First-principles data

* wurtzite zinc(II) oxide, H-Ag pair (H_i–Ag_Zn), charge 0, Cs symmetry, local vibrational mode: the 3rd highest of 4, a bend or wag of H across its bond to O: PBEsol at r2SCAN's lattice harmonic wavenumber 731 cm-1
* TiSi2 (Fddd), randomly placed interstitial O atoms, 6.2 per 100 lattice sites: DFT-PBEsol (remark: the interstitials may not be on their most stable site) density of states at the Fermi level 0.33 states/(eV atom)
* Si3Ge (P-4m2) with Al on 1.56% of the Ge sites (1.9×10²⁰ cm⁻³), ordered alloy, periodic array of neutral dopants, at the undoped r2SCAN lattice, no spin-orbit coupling: DFT-r2SCAN (remark: not checked against measurements) energy of the conduction valley at 0.33 of the way from Γ to Z relative to the band edge (undoped host) 0.189 eV, change on doping in the energy of the conduction valley at 0.33 of the way from Γ to Z relative to the band edge -0.005 eV
* pristine (-111) facet of monoclinic-phase HfO2, ordered monolayer of the sulfonic acid C6H6O3S (R-SO3H → RSO3* + H*, R = phenyl, H* on a surface anion), 2.29 × 10¹⁴ molecules/cm², 1 per cell: BEEF-vdW on rev-vdW-DF2 geometries (remark: this kind of calculation missed its lab check; such changes were mostly too negative) change in work function on coating (the step in the vacuum level, with no band bending) -0.38 eV
* bare Ag(111), ordered monolayer of the carboxylic acid C9H18O2 (R-COOH → RCOO* + ½ H2, R = octyl), 5.56 molecules per nm², 2 per cell: rev-vdW-DF2 (remark: this kind of calculation missed its lab check) monolayer thickness (from the uncoated surface's top atom to the molecules', not counting H) 11.9 Å
* the gas-phase dissociation SiH2(iBu)⁺ → SiH2 + iBu⁺ (rearranged): ωB97M-V//ωB97X-D3(BJ) (remark: not checked against measurements) dissociation energy at 0 K 2.25 eV
* clean, stepped (001) surface of silicon (2×1, SB steps, rebonded edge), reaction SiHCl(g) → SiHCl* (addition to dangling bonds; the Si atom bridges the two sites) at the two atoms of the upper terrace's last dimer (bare Si and bare Si), 4.73 nm² supercell: RPBE//r2SCAN+rVV10 (remark: not checked against measurements; the steps were kept buckled, though a level form with spins is lower in some methods) reaction energy (from the separated reactants to the product) -2.49 eV
* hexagonal LiPd (P-6m2), single-crystalline, specularity parameter p = 0, average over crystal orientations: RPBE + a Boltzmann size-effect model (remark: not checked against measurements; its bulk resistivity comes from a calculation that missed its lab check) thin-film resistivity at 295 K (5 nm thick) 20.7 μΩ cm, thin-film resistivity at 295 K (10 nm thick) 13.3 μΩ cm, thin-film resistivity at 295 K (20 nm thick) 9.18 μΩ cm, thin-film resistivity at 295 K (50 nm thick) 6.43 μΩ cm
* F-doped silicon oxide (SiOF) with 7 at.% F (amorphous Si36F8O68 model), reaction Si-F + NH3 → Si-NH2 + HF of one molecule with one Si-F bond, at one 1.58 Å bond picked for a low transition state, with the attacked Si bonded to F at 1.58, O at 1.60, O at 1.61 and O at 1.62 Å, and the leaving F to Si at 1.58 Å, the 1st of 2 such: r2SCAN+rVV10 (remark: barely checked against measurements; the glass is a bond-switching model; other bonds change too; probably about 0.2 eV too low, to judge by coupled cluster on molecules; the highest of 2 saddles) transition-state energy (relative to the free gas and the empty glass) 0.45 eV, activation barrier (from the molecule's lowest state beside the bond) 0.68 eV
* adlayer of Cp on Si-terminated hexagonal MoSi2(10-11), supercell area of 1.78 nm²: rev-vdW-DF2 (remark: not checked against measurements; the surface itself rearranges) mean formation energy per adsorbate (2.2 per nm², against CH4(g) and H2(g)) 5.48 eV, mean formation energy per adsorbate (2.8 per nm², against CH4(g) and H2(g)) 5.56 eV, mean formation energy per adsorbate (3.4 per nm², against CH4(g) and H2(g)) 5.58 eV, mean formation energy per adsorbate (3.9 per nm², against CH4(g) and H2(g)) 5.66 eV, mean formation energy per adsorbate (4.5 per nm², against CH4(g) and H2(g)) 5.75 eV, mean formation energy per adsorbate (5.6 per nm², against CH4(g) and H2(g)) 6.22 eV
* H-transfer step from adsorbed CH3CHCH2 to the Mo(110) surface, CH3CHCH2* → CH2CHCH2* + H*: rev-vdW-DF2 (remark: not checked against measurements) reaction energy (each species adsorbed separately) -0.69 eV
* polar orthorhombic HfO2 doped with 6.25% Y (cation-site basis) with both compensating (1.56%) and uncompensated (1.56%) vacancies on the O sites, at zero stress, single quasirandom Hf30Y2O62 supercell without domain walls, tensor axes: 1 long axis, 3 along P (P = 0 in fluorite): DFT-r2SCAN (remark: not checked against measurements) elastic constant C44 89 GPa, elastic constant C55 80 GPa, elastic constant C66 118 GPa